{"formula": "NH₃* → NH₂* + H* on Rh(211) at a MeCp precoverage of 1.7 nm⁻²", "case": "simulation cell of 1.78 nm² in the surface plane", "xc": "rev-vdW-DF2", "remark": "the layer has a lower arrangement that the search missed", "transition-state N–H bond length for the bond being broken [Å]": 1.42, "abs(ν_imag) at the TS, rigid slab [1/cm]": 1087, "transition-state net Bader charge of the adsorbate [e]": -0.07, "zero-point energy correction to the forward activation energy [eV]": -0.16}